DFT results

crystal & system & theory & remark & lower limit of log10 of the uptake rate on H-covered Ru over that on SiO2 (250 °C) & lower limit of log10 of the uptake rate on H-covered Ru over that on SiO2 (400 °C) & lower limit of log10 of the uptake rate on H-covered Ru over that on SiO2 (550 °C) & upper limit of log10 of the uptake rate on H-covered Ru over that on SiO2 (250 °C) & upper limit of log10 of the uptake rate on H-covered Ru over that on SiO2 (400 °C) & upper limit of log10 of the uptake rate on H-covered Ru over that on SiO2 (550 °C) \\
\hline
Ru(0001), with a full layer of H in fcc hollows versus amorphous SiO2 with 4.1 OH per nm² & initial uptake of MoCl5 with no inhibitor, precursor at 10 Pa & transition-state theory on optB88-vdW//r²SCAN+rVV10 (no better than guessing on published processes) & r2SCAN+rVV10 missed its lab check on sticking probabilities; first steps on ideal surfaces, not a film's selectivity; one patch of a glass that a learned potential made; the limits are for a further step that takes 1 s or no time; the slab has a lower form; this approach missed its lab check on selectivity; uptake on SiO2 may be too low & -10.0 & -11.1 & -11.4 & -2.6 & -2.7 & -2.4 \\